Simulation summary

Compound  Method  Electrically active surface concentration [10¹⁹ cm⁻³]
100 nm of Ge with 1×10²⁰ cm⁻³ P on 1×10¹⁷ cm⁻³ Ga, after 825 s at 680 °C  VASP (PBE)  6.61
20 nm Si layer doped with 1×10²¹ cm⁻³ P on a substrate doped with 1×10¹⁷ cm⁻³ B after annealing at 1250 °C for 0.001 s with 2.1 times the interstitial concentration  r2SCAN solubility by mass action in a pair-diffusion simulation  33.8